Simulation summary

[r²SCAN] AlNb2Pd9 (P4/mmm): absolute value of the nuclear quadrupole coupling constant of aluminum = 0.179 MHz, highest ν_NQR(Al) = 0.054 MHz
[r2SCAN+SOC] SnCl4·8H2O (C2/c): r2SCAN gap with SOC = 4.09 eV